Calculated properties

| formula | symmetry | functional | result |
|---|---|---|---|
| Sc2Rh6B | Fm-3m | r2SCAN | magnetization M 0.00 μB/atom |
| EuTiO₃Cl | #12 | PBEsol | f → unoccupied band transition energy within Hubbard-I 8.5 eV |
| AgP₂O₆ | #55 | r2SCAN | density 3.29 g/cm^3; energy relative to competing phases -1 meV per atom; cohesive energy Ec 4.74 eV/atom |
| Co3NiBeB3 | Pmc21 | PBEsol | calculated bandgap 0.00 eV |